DFT results

Task: estimate the PBEsol + Kubo-Greenwood result for Ta randomly substituted for Ir in Ir [Fm-3m, cubic] (c = 5.8/100 per lattice site, no phonons, direction-averaged) (remark: spin-orbit coupling, which is left out, would probably raise it).
Answer: residual resistivity 17.0 μΩ cm and residual resistivity per defect concentration 2.9 μΩ cm per % of sites

Q: What does r2SCAN+rVV10 give for the etch step PF3(g) → F (on 1 Al) + PF2 (on 1 Al and 1 O), with the surface's Al-O parted (PF3 breaking its P-F bond) on Al2O3(0001) (α phase, clean surface) (1.37 nm² supercell) (remark: charges from the smooth valence density)?
A: The Bader charge of the reacting O atom at the transition state is -1.54 e, the Bader charge of the reacting Al atom at the transition state is 2.48 e, the Bader charge of the reacting P atom at the transition state is 2.21 e and the Bader charge of the reacting F atom at the transition state is -0.80 e.

Task: estimate the ωB97M-V/SMD//B3LYP-D4 result for the second saddle point along the reaction path for Mo–O bond rupture by HBr in water-solvated MoO2(OH)-OMoO2OH (cluster model for MoO3) (3 further explicit waters, etchant at 1 mol/L, its parts already together, a path on which the metal first binds the new group; at this point: Mo-O breaks) (remark: the vibrations don't confirm a saddle).
Answer: Mo-O Wiberg bond order (bond to the leaving group) 0.04 and intrinsic atomic orbital charge on the leaving O -0.59 e

Task: estimate the LAK on r2SCAN geometries result for a Zn atom (bonded to 4 O; 2.90 Å from the defect) at interstitial H (charge -1; as H on metal; nearest metals Zn at 1.7 Å, Ga at 1.8 Å, Zn at 2.6 Å, Ga at 2.7 Å and Zn at 2.7 Å) in amorphous ternary oxide containing gallium and zinc in a mole ratio of 1 to 1 (remark: such values missed their lab check; a learned potential made the glass; usually not the lowest form at this charge).
Answer: quadrupole coupling C_Q of ⁶⁷Zn 26.7 MHz

Task: estimate the r2SCAN result for an O atom (bonded to 3 In; 2.77 Å from the defect) at interstitial H (charge -1; as H on metal; nearest metals In at 1.9 Å, In at 2.1 Å, In at 2.9 Å, In at 3.3 Å and In at 3.4 Å) in a-In2O3 (remark: such values missed their lab check; a learned potential made the glass; usually not the lowest form at this charge).
Answer: quadrupole coupling C_Q of ¹⁷O 4.94 MHz and field-gradient asymmetry η 0.50

Task: estimate the PBEsol result for polar o-HfO2 with 12.5% of the cations replaced by La and 3.12% of the O sites left vacant as compensation (εxx = εyy = +2% referred to the polar phase's (001) plane, this phase's own lowest-energy orientation, one SQS realization, Hf28La4O62) (remark: not checked against measurements; the polar phase is strongly distorted).
Answer: energy relative to the polar Pca21 film -12.4 meV per formula unit

Q: What does HSE06 (relaxed in HSE06) give for amorphous indium gallium zinc oxide (In:Ga:Zn = 1:3:2 in atomic ratio) with interstitial oxygen (at a site where it rests at charge 0 as a peroxide ion, with O bonded to Ga at 1.94 Å, Ga at 2.12 Å, and O bonded to Zn at 2.02 Å, Ga at 2.16 Å, Zn at 2.19 Å) (remark: a learned potential made the glass; not checked against measurements, and a related check on crystals missed; the RPA puts such levels lower in energy; one site in one model)?
A: The transition level below conduction band (0/-2) is 1.74 eV.

Q: What does r2SCAN+rVV10 give for hexafluorobutadiene adsorbed on GaN(0001), with NH2 on three in four of the top Ga atoms and NH3 on the rest (coverage 0.95 per nm², reacted: split into C4H2NF5 (with NH2 from the surface, unbound) and F (on Ga), 1 C-F bond opened) (remark: not checked against measurements; the slab has an unscreened polarization field; other products may be lower)?
A: The reactive adsorption energy from the gas (negative if exothermic) is -2.41 eV.

Task: estimate the r2SCAN-D4//ωB97X-D3(BJ) result for the protolytic elimination of CH4 from Sn(CH3)4 + N2H4 to form Sn(NH2NH)(CH3)3 in the gas phase (remark: the same calculation in ωB97M-V missed its lab check on activation energies).
Answer: activation enthalpy at 298 K (from separated reactants, singlet path) 146.2 kJ/mol

Q: What does rev-vdW-DF2 give for a bilayer of boron phosphide on WSSe (S-W-Se from the bottom) in AbA Ab stacking (site letters run upward, cations lowercase and anions uppercase, layers constrained to equal in-plane lattice constants) (remark: not checked against measurements)?
A: The electrostatic potential step (vacuum above minus below) is 795.0 mV.

Task: estimate the r2SCAN+rVV10 result for initially bare wurtzite ZnO(10-10), after replacing 1.5 O per nm² by 2 Br each (1.34 nm² cell) (remark: a rebuilt layer, which a real surface needn't reach).
Answer: mean Bader charge before the modification (lifted surface Zn bonded to 2 Br of the added atoms) 1.24 e and mean Bader charge after the modification (lifted surface Zn bonded to 2 Br of the added atoms) 1.16 e

Q: What does r2SCAN on HSE06 geometries give for C on N's site next to a vacancy of B in BN [F-43m] (charge 0, spin 1, about C3v symmetry, nucleus: B with 4 N at 1.56 Å, 2.89 Å from the atom with the most spin, mean of 3 alike)?
A: The quadrupole coupling eQVzz/h of ¹¹B is 0.01 MHz and the net spin on the atom (in its Voronoi cell) is -0.002 electrons.

Task: estimate the HSE06 result for the oxygen-vacancy–hydrogen complex near the interface of o-Hf0.5Zr0.5O2(100) grown on a-SiO2 (orthorhombic Hf0.5Zr0.5O2 side, distance to interface 1 = 0.7 Å) (remark: one site in one model; the defect moves or rebonds away from this site; the passivant doesn't stay bonded at the defect; includes a wider rearrangement of the stack; its depth differs with its charge; not checked against measurements).
Answer: binding energy (positive if bound) relative to interstitial H 6.2 Å into the orthorhombic Hf0.5Zr0.5O2 (Fermi level at the VBM of orthorhombic Hf0.5Zr0.5O2) 0.61 eV and binding energy (positive if bound) relative to interstitial H 6.2 Å into the orthorhombic Hf0.5Zr0.5O2 (Fermi level at mid-gap of orthorhombic Hf0.5Zr0.5O2) 0.61 eV

Task: estimate the HSE06 result for Y on Hf's site next to interstitial H in monoclinic HfO2 [P21/c] (charge +1, spin 1/2, about C1 symmetry, nucleus: O with 2 Hf at 2.14 to 2.17 Å and 1 Y at 2.39 Å, with the most spin).
Answer: isotropic ¹⁷O hyperfine coupling a -43.5 MHz, axial ¹⁷O hyperfine coupling b (A∥ = a + 2b) -119 MHz, quadrupole coupling eQVzz/h of ¹⁷O -14.4 MHz, field-gradient asymmetry η 0.29, net spin on the atom (in its Voronoi cell) 0.803 electrons and net s spin on the atom (in its PAW sphere) 0.011 electrons

Task: estimate the rev-vdW-DF2 result for Sc(cyclo[C(CH2)CHCHCHCH])(MeCp) adsorbed on Sc/Si-terminated ScSi(010) (axes c < a < b).
Answer: net Bader charge on the adsorbate -0.84 e and work function change on adsorption (one adsorbate per 1.6 nm²) -0.04 eV

Task: estimate the r2SCAN result for heavily doped Si (Fd-3m) with S substituting for 0.781% of the host atoms (3.9×10²⁰ cm⁻³) (periodic neutral impurities, r2SCAN lattice of the undoped host).
Answer: mean linear lattice strain if the cell were freed -0.020 % and linear lattice strain per dopant density -0.51 Å³